First-principles data

crystal  space group  case  method  remark  result
Mg2GeSe4  I-42m, no. 121  -  WC  doubtful  hole mass (harmonic mean over directions) 1.328 m_e
Hf2CS  R3m  N substituting for S, 6.25% N  r2SCAN meta-GGA  -  lattice constant a 3.354 Å; lattice constant c 18.11 Å; mean distance from the doped site to its 6 nearest neighbours 2.521 Å; change in volume per atom -0.958 %
FeMnCaSi2  I-4m2, no. 119  -  r2SCAN meta-GGA  -  lattice constant a 3.867 Å; lattice constant c 10.57 Å; density 4.349 g/cm³; mean distance to the nearest neighbour 2.501 Å; shortest distance between two atoms 2.373 Å
LaZn5Ga7  C2  neutral Zn vacancy (next to 7 Ga and 3 Zn), 26-atom cell, from the pure elements  DFT (PBEsol)  doubtful  formation energy -0.07 eV
Ag2PdF6  P-31m, no. 162  -  HISS  -  calculated widest gap near the Fermi level 2.760 eV; calculated gap between filled and empty levels 2.760 eV
Ni3Pt2Co  P-3m1, no. 164  -  EAM (force field)  -  lowest optical phonon at the zone centre (negative if imaginary) 44.37 cm⁻¹
NiIrGe2Si2  R-3m, no. 166  neutral silicon antisite on the iridium site (SiIr), 24-atom cell  r2SCAN meta-GGA  -  density of states within about 0.4 eV of the Fermi level 0.307 states/eV per atom
Mo2SSe2Te  P-6m2, no. 187  neutral sulfur vacancy (VS), 36-atom cell, from the pure elements  r2SCAN meta-GGA  doubtful: it includes the strain energy of another functional's geometry  formation energy 3.41 eV